| Formula | Space group | System | Functional | Remark | Result |
|---|---|---|---|---|---|
| barium tantalum osmium oxide (Ba2TaOsO6) | P4/mmm | - | MACE-MPA-0 (machine-learned potential) | without LO-TO splitting | top zone-centre optical mode 587 1/cm |
| niobium tungsten molybdenum selenide (Nb2WMoSe8) | Pmm2 | ε_biax = +0.5% in the (010) plane | r2SCAN+D3(BJ) | - | atomic volume 21.4 Å³ per atom |
| Cu15Al4 intermetallic | P4/mmm | - | r²SCAN | - | DOS within ~0.4 eV of EF 0.299 states/eV per atom |
| RbGeI3 | Pm-3m | - | PET-OMAD-S (machine-learned potential) | - | longitudinal wave velocity of the polycrystalline aggregate 2.801 km s⁻¹; transverse acoustic velocity vT in polycrystalline form 1.625 km s⁻¹; Debye temperature from elastic wave velocities 158.0 K |